clean RuAl(110), C atom (bonded to 3 H and O) of intact adsorbed SiMe3(OMe), coverage 1.00 per nm² | RPBE ΔSCF on r2SCAN+rVV10 geometries (remark: not checked against measurements; at best metastable, as a reacted form is lower) | core-level C 1s binding-energy shift (relative to C bonded to 3 H and O in gaseous SiMe3(OMe), after adding the adsorbate-free surface's work function): -1.16 eV
hydroxylated α-Al2O3(0001) slab carrying 15.3 bridging OH groups per square nanometer of surface, C atom (in a molecule with no bond to the surface; bonded to 2 H, O and C) of intact adsorbed EtOH, coverage 0.73 per nm² | PBEsol ΔSCF on r2SCAN+rVV10 geometries (remark: not checked against measurements) | core-level C 1s binding-energy shift (relative to C bonded to 2 H, O and C in gaseous EtOH): -1.16 eV
a-HfO2 (6.7 OH/nm²), C atom (bonded to 3 H and Si; one of 3 alike) of intact adsorbed SiMe3(OEt), coverage 0.84 per nm² | HSE06 ΔSCF on r2SCAN+rVV10 geometries (remark: not checked against measurements; one small patch, and a learned potential made the glass) | core-level C 1s binding-energy shift (relative to C bonded to 3 H and Si in gaseous SiMe3(OEt)): -0.96 eV
bare NiSi(010), in the setting Pnma, whose b is the shortest axis, C atom (in C2H5Ga; bonded to 3 H and C) of reacted GaEt3 (split into C2H5Ga (on Ni) and 2 × C2H5 (on Si)), coverage 0.89 per nm² | RPBE ΔSCF on r2SCAN+rVV10 geometries (remark: not checked against measurements; the thin slab distorts; the surface is metastable, as it has a lower form; other products may be lower) | C 1s BE shift referenced to C with 3 H and one C as bonded neighbours in triethylgallium vapour, after addition of the adsorbate-free substrate's work function: -0.70 eV
surface of dried amorphous SiO2, with exposed Si atoms under strain and 1.4 free OH per square nanometre, C atom (in C6H18MoN3; bonded to 3 H and N; one of 6 alike) of reacted Mo(NMe2)4 (split into C6H18MoN3 (on O) and C2H6N (on Si)), coverage 0.69 per nm² | HSE06 ΔSCF on r2SCAN+rVV10 geometries (remark: not checked against measurements; one small patch, and a learned potential made the glass; the surface is metastable, as it has a lower form; other products may be lower) | core-level C 1s binding-energy shift (relative to C bonded to 3 H and N in gaseous Mo(NMe2)4): -0.09 eV
hydroxylated bixbyite Y2O3(111), with 3.1 bridging OH per nm², C atom (in C2H5S; bonded to 3 H and C) of the adsorbed product of the step OH* + EtSH → SEt* + H2O, coverage 0.52 per nm² | r2SCAN ΔSCF on r2SCAN+rVV10 geometries (remark: not checked against measurements; the product may have lower forms) | C 1s core-level shift vs. C bonded to 3 H and C in gaseous EtSH: -1.50 eV | initial-state part of the C 1s shift (relative to C bonded to 3 H and C in gaseous EtSH): -0.43 eV | final-state (screening) part of the C 1s shift (relative to C bonded to 3 H and C in gaseous EtSH): -1.07 eV
bare Ru(0001), C atom (bonded to 3 H and Si; one of 3 alike) of intact adsorbed SiMe3(OMe), coverage 0.99 per nm² | r2SCAN ΔSCF on r2SCAN+rVV10 geometries (remark: not checked against measurements; the hole is probably overscreened in this small cell; a charge-transfer final state, so the main line may lie higher) | core-level C 1s binding-energy shift (relative to C bonded to 3 H and Si in gaseous SiMe3(OMe), after adding the adsorbate-free surface's work function): 0.44 eV | final-state (screening) part of the C 1s shift (relative to C bonded to 3 H and Si in gaseous SiMe3(OMe), after adding the adsorbate-free surface's work function): -1.25 eV
clean Mo(110) surface, C atom (in C12H11Mo; bonded to H and 2 C, and to 2 Mo of the surface) of reacted Mo(C6H6)2 (split into C12H11Mo (on Mo) and H (on Mo)), coverage 0.89 per nm² | RPBE ΔSCF on r2SCAN+rVV10 geometries (remark: not checked against measurements; other products may be lower) | core-level C 1s binding-energy shift (relative to C bonded to H, 2 C and Mo in gaseous Mo(C6H6)2, after adding the adsorbate-free surface's work function): -0.98 eV
clean Si(100)-p(2×2) surface with asymmetric dimers, C atom (bonded to 3 H and Si; one of 3 alike) of intact adsorbed SiMe3(OMe), coverage 0.85 per nm² | r2SCAN ΔSCF on r2SCAN+rVV10 geometries (remark: not checked against measurements; at best metastable, as a reacted form is lower) | core-level C 1s binding-energy shift (relative to C bonded to 3 H and Si in gaseous SiMe3(OMe)): -0.18 eV | initial-state part of the C 1s shift (relative to C bonded to 3 H and Si in gaseous SiMe3(OMe)): 1.43 eV | final-state (screening) part of the C 1s shift (relative to C bonded to 3 H and Si in gaseous SiMe3(OMe)): -1.61 eV
OH-covered 4H-SiC (0001) face (one OH per topmost silicon atom), C atom (in C5H9N2, which has no bond to the surface; bonded to 3 H and N; one of 2 alike) of reacted 1,3-dimethylimidazol-2-ylidene (turned into C5H9N2 (with H from the slab, with no bond to the surface)), coverage 1.02 per nm² | PBEsol ΔSCF on r2SCAN+rVV10 geometries (remark: not checked against measurements; an idealized termination; other products may be lower) | core-level C 1s binding-energy shift (relative to C bonded to 3 H and N in gaseous IMe): 0.47 eV
adsorbate-free (111) surface of CoSi2 with Si/Co/Si as its top three atomic layers, C atom (bonded to 3 H and C; one of 4 alike) of intact adsorbed SiH2(NEt2)2, coverage 0.91 per nm² | PBEsol ΔSCF on r2SCAN+rVV10 geometries (remark: not checked against measurements; partly dissociated, with a bond stretched by over 18%; at best metastable, as a reacted form is lower) | core-level C 1s binding-energy shift (relative to C bonded to 3 H and C in gaseous SiH2(NEt2)2, after adding the adsorbate-free surface's work function): -0.47 eV
clean amorphous InGaZnO4 surface, C atom (bonded to 3 H and N; C-N 1.47 Å) of intact adsorbed Sn(NMe2)4, coverage 0.86 per nm² | PBEsol ΔSCF on r2SCAN+rVV10 geometries (remark: not checked against measurements; one small patch, and a learned potential made the glass) | C 1s core-level shift (CLS) referenced to C with 3 H and one N as bonded neighbors in the isolated Sn(NMe2)4 molecule: 0.59 eV